DFT results

[HSE06 with spin–orbit coupling] LiAsF6 in R-3, holes (remark: The holes are so heavy that they may hop rather than move in bands, which the calculation assumes): S (600 K, doping 1e+18 cm⁻³) = 944 μV K⁻¹, S (600 K, doping 1e+19 cm⁻³) = 746 μV K⁻¹, S (600 K, doping 1e+20 cm⁻³) = 548 μV K⁻¹, S (600 K, doping 1e+21 cm⁻³) = 349 μV K⁻¹